{"compound": "BaAgFe4O8", "space_group": "C2/m", "method": "r2SCAN+U", "D_calc [g/cm^3]": 5.15}
{"compound": "CsBaBr3", "space_group": "Cmcm", "method": "DD-r2SCANH with spin-orbit coupling", "computed bandgap energy [eV]": 7.34}
{"compound": "CeRhSi2", "space_group": "Cmcm", "method": "r²SCAN", "magnetization M [μ_B/atom]": 0.00}
{"compound": "LiFeMoI6", "space_group": "P312", "method": "r2SCAN+U+rVV10", "D_calc [g/cm^3]": 5.13, "ΔE vs. competing phases [meV atom⁻¹]": -8}